{"formula": "SbSe", "sg": "P-3m1, No. 164", "xc": "vdW-DF-cx", "total magnetic moment per atom [μ_B/atom]": 0.0}
{"formula": "AsTe2", "sg": "P-3m1, No. 164", "xc": "r2SCAN+D4", "total magnetic moment per atom [μ_B/atom]": 0.0}
{"formula": "LaCeCuO4", "sg": "P3m1, No. 156", "xc": "r2SCAN+U", "total magnetic moment per atom [μ_B/atom]": 0.0}
{"formula": "AuScS2", "sg": "R-3m, No. 166", "xc": "HSE06", "total magnetic moment per atom [μ_B/atom]": 0.0}